Simulation summary

| Crystal | Space group | Method | Mass per unit volume [g/cc] | ΔE vs. competing phases [meV atom⁻¹] | Cohesive energy per atom [eV atom⁻¹] |
|---|---|---|---|---|---|
| Ba₄V₂O₈Te | R3̄m, No. 166 | r²SCAN | 4.83 | 72 | 5.77 |
| SrLaSbSe₄ | Pnma, No. 62 | r2SCAN+rVV10 | 5.61 | 11 | 4.45 |